When the reaction CH₃CCHC(CH₂)O* + O* → CH₂CCHC(CH₂)O* + OH* on the Mo(110) surface is calculated with RPBE//rev-vdW-DF2 (remark: not checked against measurements), the reaction energy with each species adsorbed separately is 1.01 eV.

We ran RPBE//rev-vdW-DF2 on the reaction CH3CH2CH2CH2* → CH3CH2CH2CH* + H* on Ru(10-11) (remark: not checked against measurements) and found that its reaction energy with each species adsorbed separately is -0.53 eV.